We ran r2SCAN + SOC on LaCuW2O8 (P-1, No. 2) (remark: The undoped crystal's own electrons and holes change the coefficient by 10 μV/K or more up to 10¹⁸ per cm³ at 900 K, and the second set's often at heavier doping and lower temperature too. Those values hang on the gap, and on giving electrons and holes the same relaxation time. r2SCAN usually makes a gap too narrow. HSE06 gives these bands a gap of 2.64 eV) and found that its thermoelectric power of the undoped crystal along its lowest-resistivity direction at 900 K is -147 μV K⁻¹, its intrinsic Seebeck coefficient along the second most conductive axis at 900 K is 399 μV K⁻¹ and its intrinsic Seebeck coefficient along the least conductive principal axis at 900 K is -773 μV K⁻¹.

We ran r2SCAN+U on BiCoTeO6 (P-31c) (at 600 K) and found that its median heat-carrier MFP is 9.6 nm, its median group speed of heat-conducting phonon modes is 2.4 km/s and its median relaxation time of heat-carrying phonons is 5.4 ps.

When mobile holes (h⁺) in AlGeO3 (P-31m, No. 162) is calculated with HSE06 + SOC, the thermoelectric power at 900 K and a carrier density of 1e+18 cm⁻³ is 663 μV K⁻¹, the thermoelectric power at 900 K and a carrier density of 1e+19 cm⁻³ is 465 μV K⁻¹, the thermoelectric power at 900 K and a carrier density of 1e+20 cm⁻³ is 277 μV K⁻¹ and the thermoelectric power at 900 K and a carrier density of 1e+21 cm⁻³ is 141 μV K⁻¹.

We ran r2SCAN+U on Cu2V6O15 (P-1) (remark: has imaginary modes) and found that its most negative phonon frequency is -523 1/cm.

When Y3Cu4Si4 (Immm, No. 71) is calculated with DFT (r2SCAN), the √⟨u²⟩ per Cartesian component for Y at 0 K is 0.036 angstrom, the √⟨u²⟩ per Cartesian component for Cu at 0 K is 0.046 angstrom and the √⟨u²⟩ per Cartesian component for Si at 0 K is 0.049 angstrom.

When AgCr(SO4)2 (C2/m) is calculated with r2SCAN+U, the closest S–O contact distance is 1.44 angstrom, the closest Cr–O contact distance is 1.95 angstrom and the closest Ag–O contact distance is 2.42 angstrom.

When CuBO2 (I-42d, No. 122) is calculated with r2SCAN + SOC (remark: The undoped crystal's own electrons and holes change the coefficient by 10 μV/K or more up to 10¹⁹ per cm³ at 900 K, and the second set's often at heavier doping and lower temperature too. Those values, of which some even have their sign reversed, hang on the gap, and on giving electrons and holes the same relaxation time. r2SCAN usually makes a gap too narrow. HSE06 gives these bands a gap of 2.85 eV; The holes are so heavy that they may hop rather than move in bands, which the calculation assumes), the intrinsic electron or hole concentration at 900 K is 6.4e+17 per cm³.

We ran DFT (r2SCAN) on monoclinic hafnium oxide (P21/c, No. 14) and found that its temperature coefficient of the conduction band edge at 300 K (fixed lattice) is -0.14 meV/K, its zero-point renormalization of the conduction band minimum at fixed lattice parameters is -206 meV and its conduction band edge shift at 300 K (fixed lattice) is -222 meV.